Simulation summary

| Compound | Case | Functional | Remark | Result |
|---|---|---|---|---|
| interstitial O in amorphous In-Ga-Zn-O with an In:Ga:Zn atomic ratio of 3:1:1 | site geometry at q = 0: peroxide, O(1)–Ga 2.08 Å, O(1)–In 2.11 Å, O(2)–In 2.18, 2.24, 2.43 Å | hybrid DFT (HSE06) | a learned potential made the glass; not checked against measurements, and a related check on crystals missed; a single hole may be bound too weakly; one site in one model; a lower form of another sort isn't counted | transition level below conduction band (0/-1) 0.69 eV; transition level below conduction band (-1/-2) 1.18 eV; transition level above valence band (0/-1) 1.64 eV; transition level above valence band (-1/-2) 1.14 eV |
| F on O's site in amorphous In2O3 | mean over sites | HSE06 (relaxed in HSE06) | a learned potential made the glass; not checked against measurements; some sites trap no further electrons; some of its traps are shallow in r2SCAN, and may ionise in a larger cell | transition level below conduction band (+1/-1) -1.15 eV |
| interstitial H in loosely packed, low-density amorphous InGaZnO₄ (4.75 g/cm³) | model 3 (168 atoms/cell) | HISS | a learned potential made the glass; not checked against measurements | transition level below conduction band (+1/-1, between each charge's most stable site, counting only the hydride at -1) -0.34 eV; transition level below conduction band (+1/-1, between each charge's most stable site) -0.27 eV |
| self-trapped holes (a peroxide at charge +2) in amorphous In-Ga-Zn oxide (In:Ga:Zn = 1:3:2) | on atoms within a few Å of an O site at the top of the valence band, originally bonded to Ga at 1.91 Å, Zn at 1.94 Å, In at 2.02 Å | hybrid DFT (HSE06) | a learned potential made the glass; not checked against measurements, and a related check on crystals missed; a single hole may be bound too weakly; one site in one model | transition level below conduction band (+2/+1) 2.04 eV; transition level below conduction band (+1/0) 2.59 eV; transition level above valence band (+2/+1) 0.73 eV; transition level above valence band (+1/0) 0.19 eV |
| N_O in amorphous In-Ga oxide (In:Ga = 3:1) | O site, first coordination shell in the undefected structure: 2 Ga (1.84, 1.88 Å) + 1 In (2.18 Å) | HISS | a learned potential made the glass; not checked against measurements, and a related check on crystals missed; a single hole may be bound too weakly; one site in one model | transition level below conduction band (+1/0) 1.04 eV; transition level below conduction band (0/-1) 0.79 eV; transition level above valence band (+1/0) 2.16 eV; transition level above valence band (0/-1) 2.41 eV |
| N on O's site in amorphous In-Zn oxide (In:Zn = 1:1) | at an O site originally bonded to Zn at 1.96 Å, In at 2.02 Å, In at 2.14 Å | DFT (r2SCAN) | a learned potential made the glass; not checked against measurements, and a related check on crystals missed; the RPA puts such levels lower in energy; one site in one model | transition level below conduction band (+1/-1) 0.18 eV |
| interstitial O in amorphous In-Ga-Zn-O with an In:Ga:Zn atomic ratio of 10:1:1 | site geometry at q = 0: peroxide, O(1)–Zn 2.10 Å, O(1)–In 2.28 Å, O(2)–In 2.18, 2.19, 2.37 Å | HSE06 (relaxed in HSE06) | a learned potential made the glass; not checked against measurements, and a related check on crystals missed; one site in one model; includes a lasting rearrangement of the glass | transition level below conduction band (0/-1) 0.04 eV; transition level below conduction band (-1/-2) 0.92 eV; transition level above valence band (0/-2) 1.70 eV; transition level above valence band (0/-1) 2.13 eV; transition level above valence band (-1/-2) 1.26 eV |
| interstitial H in amorphous In-Ga-Zn oxide (In:Ga:Zn = 1:1:4) | 156-atom sample no. 1 | HSE06 (relaxed in HSE06) | a learned potential made the glass; not checked against measurements; the RPA puts such levels lower in energy | transition level below conduction band (+1/-1, between each charge's most stable site, counting only the hydride at -1) -0.82 eV; transition level below conduction band (+1/-1, between each charge's most stable site) -0.43 eV |
| nitrogen incorporated in place of oxygen in an amorphous oxide of In, Ga and Zn in the atomic ratio 2:1:2 | O site with Zn–O = 1.97 Å and In–O = 2.04, 2.09 Å before defect formation | DD-PBE0 | a learned potential made the glass; not checked against measurements, and a related check on crystals missed; one site in one model | transition level below conduction band (+1/-1) 0.80 eV; transition level above valence band (+1/-1) 2.42 eV |
| O_i in a-Ga-Zn-O (Ga:Zn = 1:1) | site whose relaxed q = 0 state is a peroxy group, bonds in Å: first O to Ga 1.91 and Zn 2.00, second O to Ga 1.89 and Zn 2.32 | HISS | a learned potential made the glass; not checked against measurements, and a related check on crystals missed; a single hole may be bound too weakly; one site in one model; a lower form of another sort isn't counted | transition level below conduction band (0/-1) 1.23 eV; transition level below conduction band (-1/-2) 2.52 eV; transition level above valence band (0/-1) 2.64 eV; transition level above valence band (-1/-2) 1.35 eV |
| oxygen vacancy in 2:3:1 amorphous In-Ga-Zn oxide (In:Ga:Zn cation ratio) | model 7 (174 atoms/cell) | hybrid DFT (HSE06) | a learned potential made the glass; not checked against measurements; the RPA puts such levels lower in energy | transition level below conduction band (+2/0, between each charge's most stable site) -0.27 eV |
| interstitial O in amorphous In-Ga-Zn-O with an In:Ga:Zn atomic ratio of 3:1:2 | where the defect of charge 0 is a peroxide species, first O coordinated to Ga at 1.89 Å and In at 2.25 Å, second to In at 2.29 and 2.31 Å | HSE06 (relaxed in HSE06) | a learned potential made the glass; not checked against measurements, and a related check on crystals missed; one site in one model; a lower form of another sort isn't counted | transition level below conduction band (0/-1) -0.17 eV; transition level below conduction band (-1/-2) 1.71 eV; transition level above valence band (0/-1) 2.39 eV; transition level above valence band (-1/-2) 0.51 eV |
| N on O's site in amorphous In-Ga oxide (In:Ga = 2:1) | mean over sites | DD-PBE0 | a learned potential made the glass; not checked against measurements, and a related check on crystals missed; a single hole may be bound too weakly | transition level below conduction band (+1/0) 0.90 eV; transition level below conduction band (0/-1) 0.89 eV; transition level above valence band (+1/0) 2.33 eV; transition level above valence band (0/-1) 2.34 eV |
| a vacancy of B beside an adatom of H in free-standing monolayer h-BN | - | dielectric-dependent range-separated hybrid r2SCAN | the conduction band edge is a weakly bound state; such values missed their lab check | transition level below conduction band (0/-1) 3.91 eV |
| an O vacancy in amorphous In-Zn oxide (In:Zn = 1:3) | 153-atom sample no. 1 | HISS | a learned potential made the glass; not checked against measurements | transition level below conduction band (+2/0, between each charge's most stable site) 0.13 eV |
| interstitial O in amorphous In-Ga-Zn-O with an In:Ga:Zn atomic ratio of 3:2:1 | at a site where it rests at charge 0 as a peroxide ion, with O bonded to In at 2.13 Å, and O bonded to In at 2.26 Å, In at 2.36 Å, In at 2.37 Å | HSE06 (relaxed in HSE06) | a learned potential made the glass; not checked against measurements, and a related check on crystals missed; one site in one model | transition level below conduction band (0/-1) -0.09 eV; transition level below conduction band (-1/-2) 1.38 eV; transition level above valence band (0/-2) 1.85 eV; transition level above valence band (0/-1) 2.59 eV; transition level above valence band (-1/-2) 1.12 eV |
| F_O in amorphous In-Ga oxide (In:Ga = 1:2) | O site, first coordination shell in the undefected structure: 3 Ga at 1.86, 1.87, 2.06 Å | HSE06 (relaxed in HSE06) | a learned potential made the glass; not checked against measurements; one site in one model; includes a lasting rearrangement of the glass | transition level below conduction band (+1/-1) -0.93 eV |
| interstitial O in amorphous In-Ga-Zn oxide (In:Ga:Zn = 1:4:1) | at a site where it rests at charge 0 as a peroxide ion, with O bonded to Ga at 2.06 Å, In at 2.26 Å, Zn at 2.29 Å, and O bonded to Ga at 1.97 Å, In at 2.17 Å | HISS | a learned potential made the glass; not checked against measurements, and a related check on crystals missed; a single hole may be bound too weakly; one site in one model | transition level below conduction band (0/-1) 0.80 eV; transition level below conduction band (-1/-2) 2.42 eV; transition level above valence band (0/-1) 3.38 eV; transition level above valence band (-1/-2) 1.76 eV |
| oxygen vacancy (V_O) in amorphous gallium zinc oxide with Ga:Zn = 1:5 | model 5 (150 atoms/cell) | HSE06 (relaxed in HSE06) | a learned potential made the glass; not checked against measurements; the RPA puts such levels lower in energy | transition level below conduction band (+2/0, between each charge's most stable site) 0.13 eV |
| interstitial O in amorphous In-Ga-Zn-O with an In:Ga:Zn atomic ratio of 4:1:1 | at a site where it rests at charge 0 as a peroxide ion, with O bonded to In at 2.12 Å, Ga at 2.18 Å, and O bonded to Zn at 1.97 Å, In at 2.12 Å | DFT (r2SCAN) | a learned potential made the glass; not checked against measurements, and a related check on crystals missed; the RPA puts such levels lower in energy; one site in one model; includes a lasting rearrangement of the glass | transition level below conduction band (0/-2) 0.95 eV |
| Cl_O in amorphous In-Ga oxide (In:Ga = 1:5) | O site, first coordination shell in the undefected structure: 3 Ga at 1.84, 1.84, 1.92 Å | HISS | a learned potential made the glass; not checked against measurements; one site in one model; includes a lasting rearrangement of the glass | transition level below conduction band (+1/-1) 0.35 eV |
| oxygen vacancy (V_O) in amorphous indium zinc oxide with In:Zn = 2:1 | model 1 (168 atoms/cell) | DFT (r2SCAN) | a learned potential made the glass; not checked against measurements; the RPA puts such levels lower in energy | transition level below conduction band (+2/0, between each charge's most stable site) -0.52 eV |
| nitrogen incorporated in place of oxygen in an amorphous oxide of In, Ga and Zn in the atomic ratio 1:2:1 | O site with Ga–O = 1.86 Å and In–O = 2.06, 2.16 Å before defect formation | DD-PBE0 | a learned potential made the glass; not checked against measurements, and a related check on crystals missed; one site in one model; may include the glass's own relaxation | transition level below conduction band (+1/-1) 1.35 eV; transition level above valence band (+1/-1) 2.41 eV |
| Cl on O's site in amorphous In-Ga-Zn oxide (In:Ga:Zn = 1:1:2) | at an O site originally bonded to Zn at 1.93 Å, Zn at 2.01 Å, In at 2.08 Å, Zn at 2.11 Å | hybrid DFT (HSE06) | a learned potential made the glass; not checked against measurements; one site in one model; the ion has left its site, so it's more like an interstitial near a neutral vacancy | transition level below conduction band (+1/-1) -0.30 eV |
| N on O's site in amorphous In-Ga-Zn oxide (In:Ga:Zn = 2:2:1) | at an O site originally bonded to Ga at 1.83 Å, Ga at 1.99 Å, In at 2.14 Å | HISS | a learned potential made the glass; not checked against measurements, and a related check on crystals missed; a single hole may be bound too weakly; one site in one model | transition level below conduction band (+1/0) 2.00 eV; transition level below conduction band (0/-1) 0.84 eV; transition level above valence band (+1/0) 1.34 eV; transition level above valence band (0/-1) 2.50 eV |
| N on O's site in amorphous In-Zn oxide (In:Zn = 1:2) | at an O site originally bonded to Zn at 1.88 Å, Zn at 1.92 Å, Zn at 1.94 Å, Zn at 2.12 Å | DFT (r2SCAN) | a learned potential made the glass; not checked against measurements, and a related check on crystals missed; the RPA puts such levels lower in energy; one site in one model; in a larger cell the conduction band may take its electrons | transition level below conduction band (+1/-1) 0.22 eV |
| H_i in a-In-Sn-O (In:Sn = 9:1) | model 5 (153 atoms/cell) | hybrid DFT (HSE06) | a learned potential made the glass; not checked against measurements; the RPA puts such levels lower in energy | transition level below conduction band (+1/-1, between each charge's most stable site, counting only the hydride at -1) -1.54 eV; transition level below conduction band (+1/-1, between each charge's most stable site) -1.23 eV |
| F on O's site in amorphous In-Ga-Zn oxide (In:Ga:Zn = 1:3:6) | at an O site originally bonded to Zn at 1.92 Å, Zn at 1.97 Å, Ga at 2.03 Å, In at 2.23 Å | DFT (r2SCAN) | a learned potential made the glass; not checked against measurements; one site in one model; the ion has left its site, so it's more like an interstitial near a neutral vacancy; a lower form of another sort isn't counted | transition level below conduction band (+1/-1) -0.57 eV |
| nitrogen incorporated in place of oxygen in an amorphous oxide of In, Ga and Zn in the atomic ratio 2:1:3 | site: O, original bond lengths: O–Zn 1.98 and 2.08 Å, O–In 2.17 and 2.22 Å | HISS | a learned potential made the glass; not checked against measurements, and a related check on crystals missed; one site in one model | transition level below conduction band (+1/-1) 1.27 eV; transition level above valence band (+1/-1) 1.88 eV |
| N_O in amorphous Ga-Zn oxide (Ga:Zn = 5:1) | O site, first coordination shell in the undefected structure: 3 Ga at 1.81, 1.87, 1.96 Å | HSE06 (relaxed in HSE06) | a learned potential made the glass; not checked against measurements, and a related check on crystals missed; the RPA puts such levels lower in energy; one site in one model | transition level below conduction band (+1/-1) 1.66 eV |
| N_O in amorphous In-Zn oxide (In:Zn = 5:1) | on a fourfold-coordinated O site with In neighbors at 2.08, 2.13, 2.17 and 2.27 Å in the defect-free host | HSE06 (relaxed in HSE06) | a learned potential made the glass; not checked against measurements, and a related check on crystals missed; the RPA puts such levels lower in energy; one site in one model | transition level below conduction band (+1/-1) 0.60 eV |
| N_O in amorphous Ga-Zn oxide (Ga:Zn = 2:1) | O site, first coordination shell in the undefected structure: 2 Ga (1.82, 1.84 Å) + 1 Zn (1.95 Å) | DD-PBE0 | a learned potential made the glass; not checked against measurements, and a related check on crystals missed; a single hole may be bound too weakly; one site in one model | transition level below conduction band (+1/0) 2.15 eV; transition level below conduction band (0/-1) 1.58 eV; transition level above valence band (+1/0) 2.47 eV; transition level above valence band (0/-1) 3.04 eV |